Ti2AuC (titanium gold carbide) (R-3m, rhombohedral)
functional: DFT (r2SCAN)
electron-phonon resistivity at 300 K: 36.9 μΩ·cm